crystal & space group & system & experiment & method & remark & result \\
\hline
MnTe & P-3m1 & - & MnTe (NiAs type, P63/mmc): ordered moment 5 μB (for Mn) & DFT-PBEsol & - & electronic DOS in a window of about ±0.4 eV centered on the Fermi energy 0.454 states/eV per atom; spin polarisation in the vicinity of the Fermi level 0.80 %; maximum site-projected spin moment 3.781 Bohr magnetons \\
TiMoS$_{2}$Se$_{2}$ & P3m1, #156 & neutral Mo-on-Ti antisite defect, 24-atom cell & - & rVV10 & - & electronic DOS in a window of about ±0.4 eV centered on the Fermi energy 0.371 states/eV per atom \\
BaLaAl2Si2 & P6/mmm & neutral Ba-on-La antisite, 36-atom cell & - & DFT-PBEsol & - & electronic DOS in a window of about ±0.4 eV centered on the Fermi energy 0.546 states/eV per atom \\
Mg$_{4}$Ag$_{3}$Au & Im$\bar{3}$m, #229 & - & - & DFT-PBEsol & doubtful & electronic DOS in a window of about ±0.4 eV centered on the Fermi energy 0.320 states/eV per atom \\
Nb3C2N & P6322 & - & - & WC & - & electronic DOS in a window of about ±0.4 eV centered on the Fermi energy 0.439 states/eV per atom \\
Sn$_{7}$Si$_{5}$ & P3m1, #156 & substitutional Al impurity at the Sn site (site 6 of 7), 14.3% Al & - & MS2 & - & electronic DOS in a window of about ±0.4 eV centered on the Fermi energy 0.176 states/eV per atom \\
Nb2W3 & Fmmm & neutral W vacancy (8-fold site), 35-atom cell & - & r2SCAN+D3(BJ)-ATM & - & electronic DOS in a window of about ±0.4 eV centered on the Fermi energy 0.615 states/eV per atom \\
Ga$_{4}$As$_{3}$N & P$\bar{4}$3m, #215 & substitutional Ge impurity at the As site, 1 in 12 & - & DFT-PBEsol & - & electronic DOS in a window of about ±0.4 eV centered on the Fermi energy 0.174 states/eV per atom \\
Sn2Ge3Si7 & P3m1 & - & - & vdW-DF2 & - & electronic DOS in a window of about ±0.4 eV centered on the Fermi energy 0.093 states/eV per atom \\
Re4As6S3 & R3m & - & - & DFT-r2SCAN & doubtful & electronic DOS in a window of about ±0.4 eV centered on the Fermi energy 0.065 states/eV per atom \\
HfTiSi2 & Pmc21 & neutral Ti interstitial, 32-atom cell & - & DFT (LDA) & - & electronic DOS in a window of about ±0.4 eV centered on the Fermi energy 0.392 states/eV per atom \\
TiTaMo2Si8 & C222 & - & - & optB88-vdW & - & electronic DOS in a window of about ±0.4 eV centered on the Fermi energy 0.367 states/eV per atom \\
NiAs-type NiTe & P63/mmc & Cu substituting for Ni, under +0.5% of biaxial strain in the (0001) plane, 1 in 16 & - & DFT-PBEsol & - & electronic DOS in a window of about ±0.4 eV centered on the Fermi energy 0.611 states/eV per atom \\
Co$_{2}$Al$_{5}$ & P6$_{3}$/mmc, #194 & neutral Al-on-Co antisite defect (6-fold site), 28-atom cell & - & DFT-r2SCAN & - & electronic DOS in a window of about ±0.4 eV centered on the Fermi energy 0.305 states/eV per atom \\
ScInZr2N4 & R3m & Al substituting for In, 1 in 4 & - & DFT-r2SCAN & - & electronic DOS in a window of about ±0.4 eV centered on the Fermi energy 0.194 states/eV per atom \\
spinel GeFe$_{2}$O$_{4}$ & - & substitutional Ga impurity at the Ge site, 1 in 4 & - & DFT-r2SCAN & - & electronic DOS in a window of about ±0.4 eV centered on the Fermi energy 0.344 states/eV per atom; spin polarisation in the vicinity of the Fermi level -98.72 %; net spin magnetization integrated over the cell 33.01 Bohr magnetons; maximum site-projected spin moment 3.527 Bohr magnetons \\